Within PBEsol, Nb2AlC MAX phase [P63/mmc] (+3.6% uniaxial strain along [0001], other dimensions held) is found to have a mean distance to the nearest neighbour of 2.370 Å, a shortest distance from C to its first shell of neighbours of 2.181 Å and a longest distance from C to its first shell of neighbours of 2.181 Å.
Within r²SCAN, LaGa2 [P6/mmm] (on the lattice of YGa2) is found to have a mean distance to the nearest neighbour of 2.665 Å and a mean distance from the La site to its 12 nearest neighbours of 3.177 Å.
trigonal TaMo$_2$CN$_2$ [No. 156] (lattice parameters set to TaNb$_2$CN$_2$ values) was studied in PBEsol, where its mean distance to the nearest neighbour equals 2.208 Å and its mean distance from the Mo site to its 6 nearest neighbours equals 2.204 Å.
Ti2GaC MAX phase [P63/mmc] (on the lattice of Ti2AlC) was studied in PBEsol, where its mean distance to the nearest neighbour equals 2.287 Å and its mean distance from the Ga site to its 12 nearest neighbours equals 2.949 Å.